Computed values

one-shot HSE06 on r2SCAN+rVV10 orbitals and geometries gives a free-standing (110) film of 8 cation layers cut from polar orthorhombic (Pca21) HfO2 (polar axis c, with 4 H2O taken up on each face per 36 Å² cell) (remark: this method missed its lab check; some molecules are loosely bound and turn easily; sensitive to the arrangement of H; the k-mesh can miss a band edge) a mean bulk-based ionization potential (IP) of the top and bottom surfaces of 7.51 eV. r2SCAN+rVV10 gives a freestanding (100)-oriented monoclinic Hf0.5Zr0.5O2 (P21/c) thin film with a thickness of 6 cation layers (Hf planes alternating with Zr planes, HCl coverage: 2 per 27 Å² cell on each face) (remark: the same calculation in HSE06 missed its lab check; sensitive to the arrangement of H; the k-mesh can miss a band edge) a mean bulk-based ionization potential (IP) of the top and bottom surfaces of 8.63 eV.